DFT results

low-density non-crystalline InGaZnO4 (mass density 5.24 g/cm³), In atom (bonded to 6 O; 2.91 Å from the defect) at interstitial H (charge +1; as a hydroxyl; nearest metals Ga at 2.4 Å, Zn at 2.5 Å, In at 2.9 Å, Zn at 2.9 Å and Zn at 3.0 Å) / HSE06 on r2SCAN geometries (remark: such values missed their lab check, which had only other elements; a learned potential made the glass; includes a lasting rearrangement of the glass; the sign means little, as η is near 1) / ¹¹⁵In NMR quadrupolar coupling parameter C_Q 235 MHz